Simulation summary

r²SCAN+U gives BaCr2O7 (C2/c) a calculated density of 3.66 g/cm^3 and a decomposition energy ΔEd (compound minus competing phases) of 10 meV per atom. r2SCAN gives ordered Rb₀.₂₅Na₀.₇₅Ag₂ (P3m1) a B0 of 46 GPa. the Boltzmann equation for a metal (on r²SCAN's electron-phonon coupling, with PBEsol's spin-orbit correction) predicts that Hf2SbO2 (I4/mmm) has an electron mean free path λ at room temperature (r2SCAN, with any SOC correction) of 9.0 nm, a ρph(300 K) from r2SCAN with any SOC correction of 30.56 μΩ·cm, a r2SCAN resistivity of a square wire of width 8 nm at room temperature, including any spin-orbit correction of 33.8 μΩ·cm, a τ_Drude (300 K, r2SCAN, SOC-corrected where applicable) of 15.9 fs, an electrical resistivity anisotropy ratio (max/min) of 8.01 and a ρph(300 K) along the most conductive axis of 21.64 μΩ·cm. phonons alone in r²SCAN, at 300 K predicts that Zr₄C₃ (zirconium carbide) (C2/m) has an electron mean free path λ at room temperature (r2SCAN, with any SOC correction) of 7.6 nm and an electron-phonon resistivity ρe-ph at room temperature of 30.08 μΩ·cm. As measured, ZrC0.75 (alloy, Fm-3m) has a resistivity of 130.2 μΩ cm (polycrystal, 298 K, pressed and sintered).